First-principles data

PBEsol gives SrAl2Si2 [P-3m1] (remark: doubtful) a Drude plasma frequency for light polarized in the basal plane of 2.370 eV. PBEsol predicts that Mn2PtNi5 [Cmmm] has a longest Ni–neighbour distance in the first coordination sphere of 2.616 Å.